Calculations on tetragonal Sr2Y4Bi3O4Te (P4/mmm, no. 123) with r²SCAN yield a crystal density of 6.67 g/cm³, an energy above the convex hull of competing phases of 64 meV per atom, an atomisation energy per atom of 5.37 eV atom⁻¹ and a DOS at the Fermi level of 0.14 per eV per atom.